DFT results

crystal & symmetry & theory & remark & ΔH_mix relative to In2GaAlAs4 (Cm) and In2GaAlP4 (Cm) [meV per atom] \\
\hline
In2GaAlAs3P & Cm & rev-vdW-DF2 & doubtful: it includes the strain energy of another functional's geometry & 6.536 \\